compound & system & method & remark & result \\
\hline
CH3OH* → CH2OH* + H* on Mo(110) already carrying 10.7 × 10¹⁴ O adatoms/cm² & 1.12 nm² cell & RPBE//rev-vdW-DF2 & the layer has a lower arrangement that the search missed; any barrier to entering the layer is left out & ETS − E(gas-phase reactant) 1.12 eV \\
RuCl2(CO)3* → RuCl(CO)3* + Cl* on Ru(0001) already carrying 11.8 × 10¹⁴ Si adatoms/cm² & 1.02 nm² cell & r²SCAN+rVV10//rev-vdW-DF2 & the same calculation in rev-vdW-DF2 missed its lab check on clean surfaces' barriers; the layer has a lower arrangement that the search missed; an earlier saddle may be higher & ETS − E(gas-phase reactant) -3.97 eV; TS energy shift, covered minus clean surface, gas-referenced 1.38 eV \\
reaction Ir(EtCp)(chd)* → Ir(cyclo[C(CHCH3)CHCHCHCH])(chd)* + H* on Ir(111) precovered with 3.7 NH per nm² & 1.61 nm² cell, chd: 1,3-cyclohexadiene & RPBE//rev-vdW-DF2 & the layer has a lower arrangement that the search missed; the search may have missed a lower arrangement of the layer; any barrier to entering the layer is left out & ETS − E(gas-phase reactant) 2.10 eV \\
reaction Rh(C2H4)2(acac)* → Rh(CH3C(O)CHC(CH2)O)(C2H4)2* + H* on Rh(211) precovered with 5.6 Al per nm² & 1.78 nm² cell, acac: acetylacetonate & r²SCAN+rVV10//rev-vdW-DF2 & the same calculation in rev-vdW-DF2 missed its lab check on clean surfaces' barriers; the slab's lower magnetic state isn't used & ETS − E(gas-phase reactant) -2.95 eV \\